Simulation summary

At the r2SCAN with spin–orbit coupling level, electrons in the conduction band of orthorhombic KCuZrSe3 in Cmcm, #63 (remark: The undoped crystal's own electrons and holes change the coefficient by 10 μV/K or more up to 10¹⁹ per cm³ at 600 K and up to 10²⁰ at 900 K, and the second set's often at heavier doping and lower temperature too. Those values hang on the gap, and on giving electrons and holes the same relaxation time. r2SCAN usually makes a gap too narrow. HSE06 gives these bands a gap of 0.96 eV) shows a S (600 K, doping 1e+18 cm⁻³) of -171 uV/K, a S (600 K, doping 1e+19 cm⁻³) of -463 uV/K, a S (600 K, doping 1e+20 cm⁻³) of -289 uV/K and a S (600 K, doping 1e+21 cm⁻³) of -90 uV/K.